Task: estimate the B2GP-PLYP-D3(BJ)//ωB97X-D3(BJ) result for the gas-phase dissociative ionization e⁻ + MoO2Cl2(OMe2) → MoO2Cl(OMe2) + Cl⁺ + 2 e⁻ (remark: not checked against measurements).
Answer: 0 K thermochemical threshold energy 16.62 eV

Q: What does r²SCAN-D4//ωB97X-D3(BJ) give for the gas-phase dissociative electron attachment e⁻ + Ni(allyl)2 → Ni(allyl) + allyl⁻ (remark: not checked against measurements)?
A: The 0 K thermochemical threshold energy is 3.31 eV.

Q: What does B2GP-PLYP-D3(BJ)//ωB97X-D3(BJ) give for the gas-phase dissociative electron attachment e⁻ + SiCl3(dmp) → SiCl2(dmp)⁻ (as loosely held pieces) + Cl (dmp: 3-dimethylaminopropyl) (remark: not checked against measurements)?
A: The 0 K thermochemical threshold energy is 2.58 eV.

Q: What does PBE0-D3(BJ)//ωB97X-D3(BJ) give for the gas-phase ion-pair formation e⁻ + Zr(NMe2)(OH)2 → Zr(OH)2⁺ + NMe2⁻ + e⁻ (remark: not checked against measurements)?
A: The 0 K thermochemical threshold energy is 9.65 eV.

Task: estimate the CCSD(T)//ωB97X-D3(BJ) result for dissociative electron attachment to gas-phase WH6 yielding WH5⁻ + H (remark: not checked against measurements).
Answer: 0 K thermochemical threshold energy 1.36 eV

Q: What does r²SCAN-D4//ωB97X-D3(BJ) give for dissociative electron ionisation of an isolated MoO(OH)2 molecule into Mo(OH)2⁺, atomic oxygen and 2 outgoing electrons (remark: not checked against measurements; a ground state's spin is unsure)?
A: The 0 K thermochemical threshold energy is 13.85 eV.

Q: What does PBE0-D3(BJ)//ωB97X-D3(BJ) give for dissociative electron attachment to gas-phase MnOF yielding MnF⁻ + O (remark: not checked against measurements)?
A: The 0 K thermochemical threshold energy is 2.93 eV.

Q: What does PBE0-D3(BJ)//ωB97X-D3(BJ) give for dissociative electron attachment to gas-phase CoO(OH)2 yielding Co(OH)2⁻ + O (remark: not checked against measurements)?
A: The 0 K thermochemical threshold energy is 1.03 eV.

Q: What does B2GP-PLYP-D3(BJ)//ωB97X-D3(BJ) give for the gas-phase dissociative ionization e⁻ + MeCH=NH → CH3CNH + H⁺ + 2 e⁻ (parent molecule: ethanimine) (remark: this method's mean absolute error is over its lab check's limit)?
A: The 0 K thermochemical threshold energy is 17.53 eV.

Q: What does r²SCAN-D4//ωB97X-D3(BJ) give for the gas-phase dissociative ionization e⁻ + SiEtF → SiF⁺ + C2H5 + 2 e⁻ (remark: not checked against measurements)?
A: The 0 K thermochemical threshold energy is 10.33 eV.

Q: What does B2GP-PLYP-D3(BJ)//ωB97X-D3(BJ) give for the gas-phase dissociative ionization e⁻ + Cr(acac)2 → Cr(acac) + acac⁺ (rearranged) + 2 e⁻ (acac: acetylacetonato) (remark: not checked against measurements)?
A: The 0 K thermochemical threshold energy is 13.84 eV.

Q: What does ωB97M-V//ωB97X-D3(BJ) give for the gas-phase dissociative ionization e⁻ + RuI(CO)2 → RuI(CO) + CO⁺ + 2 e⁻ (remark: not checked against measurements; a ground state's spin is unsure)?
A: The 0 K thermochemical threshold energy is 16.17 eV.

Q: What does B2GP-PLYP-D3(BJ)//ωB97X-D3(BJ) give for the gas-phase dissociative ionization e⁻ + GaH2(SMe) → GaH(SMe) + H⁺ + 2 e⁻ (remark: not checked against measurements)?
A: The 0 K thermochemical threshold energy is 16.87 eV.

Task: estimate the CCSD(T)//ωB97X-D3(BJ) result for the gas-phase dissociative ionization e⁻ + B(OEt) → B + OEt⁺ (rearranged) + 2 e⁻ (remark: not checked against measurements).
Answer: 0 K thermochemical threshold energy 12.51 eV

Q: What does r²SCAN-D4//ωB97X-D3(BJ) give for the gas-phase dissociative electron attachment e⁻ + Zr(SiH3)Cl3 → ZrCl3⁻ + SiH3 (remark: not checked against measurements; a ground state's spin is unsure)?
A: The 0 K thermochemical threshold energy is 0.94 eV.

Task: estimate the r²SCAN-D4//ωB97X-D3(BJ) result for the gas-phase dissociative electron attachment e⁻ + Ta(NtBu)Cl3 → TaCl3 + NtBu⁻ (remark: not checked against measurements; a ground state's spin is unsure).
Answer: 0 K thermochemical threshold energy 5.85 eV